{"compound": "amorphous Ga-Zn oxide (Ga:Zn = 5:1)", "system": "102 O atoms, defect-free, quenched sample 8", "method": "r2SCAN with semicore states", "remark": "such values missed their lab check; a learned potential made the glass", "mean size of the quadrupole coupling C_Q of ¹⁷O (over all) [MHz]": 4.84, "mean size of the quadrupole coupling C_Q of ¹⁷O (over the 84 bonded to 3 metals) [MHz]": 5.22, "mean size of the quadrupole coupling C_Q of ¹⁷O (over the 16 bonded to 4 metals) [MHz]": 2.82}
{"compound": "In-Ga-O in the amorphous phase (In:Ga at. ratio 1:2)", "system": "108 O atoms, quenched, defect-free, sample ID 8", "method": "LAK on r2SCAN geometries", "remark": "such values missed their lab check; a learned potential made the glass", "mean size of the quadrupole coupling C_Q of ¹⁷O (over all) [MHz]": 4.50, "mean size of the quadrupole coupling C_Q of ¹⁷O (over the 3 bonded to 2 metals) [MHz]": 4.43, "mean size of the quadrupole coupling C_Q of ¹⁷O (over the 87 bonded to 3 metals) [MHz]": 4.85, "mean size of the quadrupole coupling C_Q of ¹⁷O (over the 18 bonded to 4 metals) [MHz]": 2.80}